DFT results

- SrCaAu2P2 [Imm2]: DFT-HSE06 energy of mixing ΔE<sub>mix</sub> (reference states: SrAuP and CaAuP, both in space group P63/mmc) 8.868 meV/atom